DFT results

tetragonal Ag1 Al1 In4 Te8 in No. 111 was studied in PET-OMAD-S (machine-learned potential), where its volume per atom equals 33 A^3/atom.
orthorhombic As1 In2 S6 Sb1 in No. 31 was studied in DFT-HSE06, where its theoretical direct band gap equals 2.032 eV.
orthorhombic Au1 Rb1 S1 Se1 in No. 26 was studied in DFT-PBEsol, where its one-third of the trace of the high-frequency dielectric tensor equals 7.006 and its n<sub>∞</sub> (orientational average) equals 2.647.
Within r2SCAN-L, L10 VPt (uniaxial ε_[001] = +2%, ε<sub>⊥</sub> = 0) is found to have a DOS within ~0.2 eV of E<sub>F</sub> of 0.740 states/eV per atom, a Fermi-surface average of v<sub>F</sub> of 4.367 10⁵ m/s, an E(ε) − E(0) of 6.965 meV atom⁻¹ and a longitudinal stress in uniaxial tension (+) or compression (−) of 8.002 GPa.